{"formula": "ScFe6Ga6", "sg": "Immm, #71", "xc": "r2SCAN", "spectral width of the indefinite-permittivity range [eV]": 0.00, "mean imaginary part of the interband dielectric function from 800 to 2500 nm": 39}
{"formula": "Ca2Ni4GeSi", "sg": "P-3m1", "xc": "r2SCAN", "spectral width of the indefinite-permittivity range [eV]": 0.70, "mean imaginary part of the interband dielectric function from 800 to 2500 nm": 9.3}
{"formula": "Y4Ru2Rh", "sg": "R-3m, #166", "xc": "r2SCAN", "spectral width of the indefinite-permittivity range [eV]": 0.00, "mean imaginary part of the interband dielectric function from 800 to 2500 nm": 42}
{"formula": "Ca3MgAu4", "sg": "P4/mmm", "xc": "r2SCAN", "spectral width of the indefinite-permittivity range [eV]": 0.00, "mean imaginary part of the interband dielectric function from 800 to 2500 nm": 16}
{"formula": "SbTe2Se6", "sg": "C2/m, #12", "xc": "r²SCAN+rVV10", "spectral width of the indefinite-permittivity range [eV]": 0.00, "mean imaginary part of the interband dielectric function from 800 to 2500 nm": 8.1}
{"formula": "Ti4InBiN2", "sg": "P-6m2, #187", "xc": "r2SCAN", "spectral width of the indefinite-permittivity range [eV]": 0.00, "mean imaginary part of the interband dielectric function from 800 to 2500 nm": 37}
{"formula": "MgHfIr2", "sg": "P4/mmm", "xc": "r2SCAN", "spectral width of the indefinite-permittivity range [eV]": 0.00, "mean imaginary part of the interband dielectric function from 800 to 2500 nm": 40}
{"formula": "Y3Pd4Zn2", "sg": "C2/m, #12", "xc": "r2SCAN", "spectral width of the indefinite-permittivity range [eV]": 0.00, "mean imaginary part of the interband dielectric function from 800 to 2500 nm": 39}